When interstitial C at the coincidence interface of Si-terminated NiSi2(111) with Ta-terminated WC-type TaN(0001) (most stable site, one solute atom per 0.88 nm², matched at 7:12 surface cells, rotated by 10.9°, TaN strained by -1% and -1%) is calculated with r2SCAN (remark: an idealized interface, with no sites tried inside the TaN), the minimum C-Si distance from the solute is 1.79 Å, the minimum C-Ni distance from the solute is 1.98 Å, the minimum C-Ta distance from the solute is 2.05 Å, the Bader charge of solute C is -2.00 e and the Voronoi cell volume of the C solute is 10.3 Å3.
We ran r2SCAN on interstitial C at the coincidence interface of tetragonal MoSi2(110) with Ti-terminated TiN(111) (most stable site, one solute atom per 0.71 nm², matched at 4:9 surface cells, rotated by 0.1°, TiN strained by 0.9% and 0.6%) (remark: an idealized interface, with no sites tried inside the TiN) and found that its minimum C-Si distance from the solute is 1.83 Å, its minimum C-Ti distance from the solute is 2.10 Å, its minimum C-Mo distance from the solute is 2.46 Å, its Bader charge of solute C is -2.49 e and its Voronoi cell volume of the C solute is 9.4 Å3.
When interstitial C at the (011) twin boundary in NiSi with the MnP structure (most favorable segregation site, 1 solute per 0.66 nm²) is calculated with r2SCAN, the minimum C-Si distance from the solute is 1.83 Å, the minimum C-Ni distance from the solute is 1.93 Å, the Bader charge of solute C is -2.15 e and the Voronoi cell volume of the C solute is 8.2 Å3.
When interstitial C at the Σ3 (112)[1-10] symmetric tilt grain boundary in fluorite CoSi2 (most stable site, one solute atom per 1.04 nm²) is calculated with r2SCAN, the minimum C-Si distance from the solute is 1.84 Å, the minimum C-Co distance from the solute is 1.91 Å, the Bader charge of solute C is -2.68 e and the Voronoi cell volume of the C solute is 9.9 Å3.
We ran r2SCAN on interstitial C at the coincidence interface of Si-terminated CoSi2(111) with N-terminated wurtzite AlN(000-1) (most stable site, one solute atom per 1.10 nm², matched at 9:13 surface cells, rotated by 13.9°, AlN strained by 0.7% and 0.7%) (remark: an idealized interface, with no sites tried inside the AlN) and found that its minimum C-Si distance from the solute is 1.83 Å, its minimum C-Co distance from the solute is 1.99 Å, its Bader charge of solute C is -2.38 e and its Voronoi cell volume of the C solute is 9.9 Å3.
When interstitial C at the coincidence interface of RuAl(110) with Si-terminated 3C-SiC(111) (most stable site, one solute atom per 1.64 nm², matched at 13:20 surface cells, rotated by 16.1°, SiC strained by 0.8% and -1.3%) is calculated with r2SCAN (remark: an idealized interface, with no sites tried inside the SiC; the host has moments that may be an artifact), the minimum C-Si distance from the solute is 1.92 Å, the minimum C-Al distance from the solute is 1.94 Å, the minimum C-Ru distance from the solute is 2.04 Å, the Bader charge of solute C is -2.16 e and the Voronoi cell volume of the C solute is 9.2 Å3.